First-principles data

When a surface C atom (bonded to 3 H, and to C of the adsorbate; 0.2 Å below the adsorbate-free surface's top heavy atom) beside reacted 2,2,6,6-tetramethyl-3,5-heptanedione (enol) (turned into C12H23O2 (with CH3 from the slab, on Si)) on amorphous SiO2 with 2.1 OSiMe3 and 2.1 OH per nm² (coverage 0.69 per nm²) is calculated with r²SCAN+rVV10 (remark: one small patch, and a learned potential made the glass; the surface is metastable, as it has a lower form; other products may be lower), the bond length C-H is 1.09 Å and the bond length C-C (to the adsorbate) is 1.53 Å.

We ran r²SCAN+rVV10 on a C atom (in C2H5Zn; bonded to 2 H, C and Zn) of the adsorbed product of the step O-H* + ZnEt2 → O-ZnEt* + C2H6 on β-Si3N4(0001) surface with 6.0 OH and 6.0 NH groups per nm² (θ = 0.67 nm⁻²) (remark: the surface is metastable, as it has a lower form; the product may have lower forms) and found that its bond length C-H is 1.09 Å, its bond length C-C is 1.53 Å, its bond length C-Zn is 1.90 Å and its height above the adsorbate-free surface's top heavy atom is 2.7 Å.

When a C atom (bonded to H, C and Co, and to 3 Cu of the surface) of intact adsorbed dicobalt hexacarbonyl tert-butylacetylene on bare Cu(111) slab (θ = 0.67 nm⁻²) is calculated with r²SCAN+rVV10 (remark: partly dissociated, with a bond stretched by over 18%), the bond length C-H is 1.11 Å, the bond length C-C is 1.43 Å, the bond length C-Co is 2.17 Å, the shortest bond length C-Cu (to the surface) is 2.08 Å, the longest bond length C-Cu (to the surface) is 2.37 Å and the height above the adsorbate-free surface's top heavy atom is 1.7 Å.

When a C atom (bonded to H and 2 N) of intact adsorbed imidazole on hydroxylated anatase TiO2(001) surface (4.7 terminal OH/nm²) (θ = 0.78 nm⁻²) is calculated with r²SCAN+rVV10 (remark: the real surface's full reconstruction is left out), the bond length C-H is 1.08 Å, the shortest bond length C-N is 1.33 Å, the longest bond length C-N is 1.34 Å and the height above the adsorbate-free surface's top heavy atom is 1.2 Å.

When a C atom (in C2H5Al; bonded to 2 H, C and Al) of the adsorbed product of the step O-H* + O-AlEt2* → (O)2AlEt* + C2H6 (earlier: AlEt3 monomer binds at O-H and loses Et as C2H6) on amorphous InGaZnO4 with 6.9 OH per nm² (coverage 0.86 per nm²) is calculated with r²SCAN+rVV10 (remark: one small patch, and a learned potential made the glass; the surface is metastable, as it has a lower form; the product may have lower forms), the bond length C-H is 1.10 Å, the bond length C-C is 1.54 Å, the bond length C-Al is 1.97 Å and the height above the adsorbate-free surface's top heavy atom is 1.1 Å.

We ran r²SCAN+rVV10 on a C atom (in C12H29N3Ta; bonded to 3 H and C; one of 7 alike) of the adsorbed product of the step O-H* + Ta(NtBu)(NEt2)3 → O-Ta(NtBu)(NEt2)2* + HNEt2 on hydroxyl-covered monoclinic HfO2(001) with a bridging OH density of 7.6 × 10¹⁴ cm⁻² (θ = 0.95 nm⁻²) (remark: the product may have lower forms) and found that its bond length C-H is 1.09 Å, its bond length C-C is 1.53 Å and its height above the adsorbate-free surface's top heavy atom is 3.2 Å.

We ran r²SCAN+rVV10 on a C atom (bonded to 3 H and C; one of 4 alike) of intact adsorbed SiH2(NEt2)2 on Ru(0001), with a full layer of H in fcc hollows (coverage 0.63 per nm²) (remark: at best metastable, as a reacted form is lower) and found that its bond length C-H is 1.09 Å, its bond length C-C is 1.52 Å and its height above the adsorbate-free surface's top heavy atom is 3.7 Å.

We ran r²SCAN+rVV10 on a C atom (bonded to 3 H and O; one of 4 alike) of intact adsorbed Hf(OMe)4 on TiN(111), with a full layer of NH in the places of the next N (coverage 1.08 per nm²) (remark: an idealized termination) and found that its bond length C-H is 1.10 Å, its bond length C-O is 1.40 Å and its height above the adsorbate-free surface's top heavy atom is 3.7 Å.

When a C atom (in C8H20N2OTa; bonded to 3 H and C; one of 5 alike) of the adsorbed product of the step O-Ta(NtBu)(NEt2)2* + H2O → O-Ta(NtBu)(NEt2)(OH)* + HNEt2 (earlier: Ta(NtBu)(NEt2)3 binds at O-H and loses NEt2 as HNEt2) on hydroxylated hexagonal La2O3(0001), with 10.0 OH per nm² (coverage 0.83 per nm²) is calculated with r²SCAN+rVV10 (remark: one of several forms of this termination; the surface is metastable, as it has a lower form; the product may have lower forms), the bond length C-H is 1.09 Å, the bond length C-C is 1.54 Å and the height above the adsorbate-free surface's top heavy atom is 2.5 Å.

When a C atom (in C7H10NZr; bonded to 2 H, N and Zr) of the adsorbed product of the step O-Zr(C5H5)(NMe2)2* → O-Zr(C5H5)(NMeCH2)* + HNMe2 (earlier: ZrCp(NMe2)3 binds at O-H and loses NMe2 as HNMe2) on hydroxyl-covered monoclinic ZrO2(-111) with a bridging OH density of 4.5 × 10¹⁴ cm⁻² (θ = 0.75 nm⁻²) is calculated with r²SCAN+rVV10 (remark: the product may have lower forms), the bond length C-H is 1.09 Å, the bond length C-N is 1.46 Å, the bond length C-Zr is 2.22 Å and the height above the adsorbate-free surface's top heavy atom is 1.7 Å.

We ran r²SCAN+rVV10 on a C atom (bonded to H and 2 C, and to W of the surface) of intact adsorbed ZrCp(NMe2)3 on bare W(110) slab (θ = 0.88 nm⁻²) (remark: partly dissociated, with a bond stretched by over 18%) and found that its bond length C-H is 1.08 Å, its shortest bond length C-C is 1.47 Å, its longest bond length C-C is 1.49 Å, its bond length C-W (to the surface) is 2.13 Å and its height above the adsorbate-free surface's top heavy atom is 2.1 Å.

When a C atom (in CH3; bonded to 3 H, and to Al of the surface) of reacted AlMe3 (split into C2H6Al (on Al and O) and CH3 (on Al)) on hydroxylated α-Al2O3(1-102), with 4.1 terminal OH and 4.1 bridging OH per nm² (coverage 0.82 per nm²) is calculated with r²SCAN+rVV10 (remark: other products may be lower), the bond length C-H is 1.09 Å, the bond length C-Al (to the surface) is 1.99 Å and the height above the adsorbate-free surface's top heavy atom is 0.5 Å.

We ran r²SCAN+rVV10 on a C atom (in C2H5N; bonded to 3 H and N) of the adsorbed product of the step NMe2* → MeN=CH2* + H* (earlier: NMe2 is adsorbed alone) on bare Ir(111) (coverage 0.98 per nm²) (remark: the product may have lower forms) and found that its bond length C-H is 1.09 Å, its bond length C-N is 1.46 Å and its height above the adsorbate-free surface's top heavy atom is 2.9 Å.

We ran r²SCAN+rVV10 on a C atom (in C2H3O2; bonded to 3 H and C) of the adsorbed product of the step OH* + AcOH → OAc* + H2O on hydroxylated cubic bixbyite In2O3(111) (3.4 bridging OH/nm²) (θ = 0.56 nm⁻²) (remark: the product may have lower forms) and found that its bond length C-H is 1.09 Å, its bond length C-C is 1.51 Å and its height above the adsorbate-free surface's top heavy atom is 2.7 Å.

When a C atom (in C2H6Al; bonded to 3 H and Al, and to Rh of the surface) of the adsorbed product of the step AlMe3 → AlMe2* + Me* on bare Rh(111) slab (θ = 1.01 nm⁻²) is calculated with r²SCAN+rVV10 (remark: the product may have lower forms), the bond length C-H is 1.10 Å, the bond length C-Al is 2.29 Å, the bond length C-Rh (to the surface) is 2.16 Å and the height above the adsorbate-free surface's top heavy atom is 2.3 Å.

When a C atom (in C2H6Ga; bonded to 3 H and Ga) of reacted GaMe3 (split into C2H6Ga (on Al and F) and CH3 (on Al)) on AlN(0001) with 3/4 ML of F (1 ML = one per top-layer Al atom) (θ = 1.00 nm⁻²) is calculated with r²SCAN+rVV10 (remark: the slab has an unscreened polarization field; other products may be lower), the bond length C-H is 1.09 Å, the bond length C-Ga is 1.91 Å and the height above the adsorbate-free surface's top heavy atom is 2.7 Å.

When a C atom (bonded to H and 2 C; one of 3 alike) of intact adsorbed pyridine on (100)-oriented Si0.5Ge0.5 in the 2×1 dimer reconstruction with one chemisorbed Cl at every dimer atom (θ = 0.82 nm⁻²) is calculated with r²SCAN+rVV10 (remark: one random arrangement of the alloy; a bond of the surface opens), the bond length C-H is 1.08 Å, the shortest bond length C-C is 1.38 Å, the longest bond length C-C is 1.39 Å and the height above the adsorbate-free surface's top heavy atom is 2.0 Å.

When a surface C atom (bonded to H and 3 C; 0.1 Å above the adsorbate-free surface's top heavy atom) beside reacted EtSH (split into C2H5S (on C) and H (on C)) on clean, symmetrically dimerized (2×1) diamond(100) surface (θ = 0.99 nm⁻²) is calculated with r²SCAN+rVV10 (remark: other products may be lower), the bond length C-H is 1.09 Å, the shortest bond length C-C is 1.53 Å and the longest bond length C-C is 1.63 Å.